Calculated properties

compound	space group	system	method	remark	result
ordered LaRuSi<sub>0.75</sub>Ge<sub>0.25</sub>	I4mm	P = 1 GPa	DFT (r2SCAN)	-	D(E) averaged from about 0.4 eV below to about 0.4 eV above E<sub>F</sub> 0.652 states/eV per atom
S<sub>5</sub>Sn<sub>3</sub>TaTe<sub>3</sub>	Pm	-	DFT (LDA)	-	D(E) averaged from about 0.4 eV below to about 0.4 eV above E<sub>F</sub> 0.252 states/eV per atom
W3Zn2CdIn6	Fmmm	-	AM05	-	D(E) averaged from about 0.4 eV below to about 0.4 eV above E<sub>F</sub> 0.316 states/eV per atom
Cd<sub>8</sub>Ni<sub>3</sub>Pd	Pm-3m	with the lattice vectors of Ni<sub>3</sub>PdIn<sub>8</sub>	SCAN	doubtful	D(E) averaged from about 0.4 eV below to about 0.4 eV above E<sub>F</sub> 0.438 states/eV per atom
BiLaY	Fmmm	-	HISS	-	D(E) averaged from about 0.4 eV below to about 0.4 eV above E<sub>F</sub> 0.726 states/eV per atom
MnNNi<sub>2</sub>Sn	P4/mmm	-	DFT (LDA)	-	D(E) averaged from about 0.4 eV below to about 0.4 eV above E<sub>F</sub> 0.616 states/eV per atom; spin polarisation of the electronic states near the Fermi level 31.72 %; largest single-site spin moment (m<sub>max</sub>) 2.226 μB
Ag<sub>2</sub>PbSeTe<sub>2</sub>	Cmc2<sub>1</sub>	-	BEEF-vdW	-	D(E) averaged from about 0.4 eV below to about 0.4 eV above E<sub>F</sub> 0.556 states/eV per atom
NbSn3S7Se	P3m1	-	rVV10	-	D(E) averaged from about 0.4 eV below to about 0.4 eV above E<sub>F</sub> 0.242 states/eV per atom
In3AlPNSb2	Pm	-	optB88-vdW	-	D(E) averaged from about 0.4 eV below to about 0.4 eV above E<sub>F</sub> 0.142 states/eV per atom
AuCaPtSr	C2	-	DFT-PBEsol	-	D(E) averaged from about 0.4 eV below to about 0.4 eV above E<sub>F</sub> 0.378 states/eV per atom
BaGeZn	Cmcm	-	HISS	-	D(E) averaged from about 0.4 eV below to about 0.4 eV above E<sub>F</sub> 0.143 states/eV per atom
Co<sub>3</sub>Cu<sub>8</sub>Ni	P-3m1	-	DFT-PBEsol	-	D(E) averaged from about 0.4 eV below to about 0.4 eV above E<sub>F</sub> 0.799 states/eV per atom; spin polarisation of the electronic states near the Fermi level -48.71 %; largest single-site spin moment (m<sub>max</sub>) 1.500 μB